Calculations on the reaction MoHCp(CO)3(g) + 10 N2O(g) → Mo(s) + 5 CO2(g) + 3 CO(g) + 3 H2(g) + 10 N2(g) with rev-vdW-DF2 (remark: this method missed its lab check, putting depositions too far uphill) yield an electronic energy change of the reaction, ΔE of -20.23 eV, a Gibbs free energy of reaction at 200 °C and 1 bar partial pressure of each gas of -27.97 eV, a Gibbs free energy of reaction at 300 °C and 1 bar partial pressure of each gas of -29.37 eV and a Gibbs free energy of reaction at 400 °C and 1 bar partial pressure of each gas of -30.79 eV.
With optB88-vdW//rev-vdW-DF2, we obtain for the reaction 21 NiSi(s) + NiCp2(g) → 11 Ni2Si(s) + 10 SiC(s) + 5 H2(g) (remark: this method missed its lab check, putting depositions too far uphill) an electronic energy change of the reaction, ΔE of -5.91 eV, a Gibbs free energy of reaction at 200 °C and 1 bar partial pressure of each gas of -8.59 eV, a Gibbs free energy of reaction at 300 °C and 1 bar partial pressure of each gas of -8.95 eV and a Gibbs free energy of reaction at 400 °C and 1 bar partial pressure of each gas of -9.29 eV.
Calculations on the reaction 1/2 [CoCl2]2(g) + 6 SiH2I2(g) → CoSi2(s) + 3 SiI4(g) + SiCl2(g) + 6 H2(g) with RPBE//rev-vdW-DF2 (remark: this method missed its lab check, putting depositions too far uphill) yield an electronic energy change of the reaction, ΔE of -1.35 eV, a Gibbs free energy of reaction at 200 °C and 1 bar partial pressure of each gas of -2.73 eV, a Gibbs free energy of reaction at 300 °C and 1 bar partial pressure of each gas of -2.98 eV and a Gibbs free energy of reaction at 400 °C and 1 bar partial pressure of each gas of -3.23 eV.
Calculations on the reaction 1/2 [CoCl2]2(g) + 6 SiHCl3(g) → CoSi(s) + 5 SiCl4(g) + 3 H2(g) with r2SCAN+rVV10//rev-vdW-DF2 (remark: this method missed its lab check, putting depositions too far uphill) yield an electronic energy change of the reaction, ΔE of -2.79 eV, a Gibbs free energy of reaction at 200 °C and 1 bar partial pressure of each gas of -2.98 eV, a Gibbs free energy of reaction at 300 °C and 1 bar partial pressure of each gas of -3.00 eV and a Gibbs free energy of reaction at 400 °C and 1 bar partial pressure of each gas of -3.02 eV.
With optB88-vdW//rev-vdW-DF2, we obtain for the reaction Ru(CH3)Cp(CO)2(g) + 14 N2O(g) → Ru(s) + 8 CO2(g) + 4 H2(g) + 14 N2(g) (remark: this method missed its lab check, putting depositions too far uphill) an electronic energy change of the reaction, ΔE of -33.79 eV, a Gibbs free energy of reaction at 200 °C and 1 bar partial pressure of each gas of -42.20 eV, a Gibbs free energy of reaction at 300 °C and 1 bar partial pressure of each gas of -43.69 eV and a Gibbs free energy of reaction at 400 °C and 1 bar partial pressure of each gas of -45.21 eV.
Calculations on the reaction RhCl(CO)2(g) → Rh(s) + 1/2 Cl2(g) + 2 CO(g) with rev-vdW-DF2 (remark: this method missed its lab check, putting depositions too far uphill) yield an electronic energy change of the reaction, ΔE of 1.33 eV, a Gibbs free energy of reaction at 200 °C and 1 bar partial pressure of each gas of 0.39 eV, a Gibbs free energy of reaction at 300 °C and 1 bar partial pressure of each gas of 0.22 eV and a Gibbs free energy of reaction at 400 °C and 1 bar partial pressure of each gas of 0.04 eV.
Calculations on the reaction 2 Ni(tmeda)Cl2(g) + SiH4(g) → Ni2Si(s) + 2 tmeda(g) + 4 HCl(g) (tmeda: tetramethylethylenediamine) with r2SCAN+rVV10//rev-vdW-DF2 (remark: this method missed its lab check, putting depositions too far uphill) yield an electronic energy change of the reaction, ΔE of 1.04 eV, a Gibbs free energy of reaction at 200 °C and 1 bar partial pressure of each gas of -1.49 eV, a Gibbs free energy of reaction at 300 °C and 1 bar partial pressure of each gas of -1.96 eV and a Gibbs free energy of reaction at 400 °C and 1 bar partial pressure of each gas of -2.43 eV.
Calculations on the reaction 3 Al3Ti(s) + AlH3(N(CH3)3)(g) → AlN(s) + 3 TiC(s) + 9 Al(s) + 6 H2(g) with RPBE//rev-vdW-DF2 (remark: this method missed its lab check, putting depositions too far uphill) yield an electronic energy change of the reaction, ΔE of -1.25 eV, a Gibbs free energy of reaction at 200 °C and 1 bar partial pressure of each gas of -5.11 eV, a Gibbs free energy of reaction at 300 °C and 1 bar partial pressure of each gas of -5.69 eV and a Gibbs free energy of reaction at 400 °C and 1 bar partial pressure of each gas of -6.28 eV.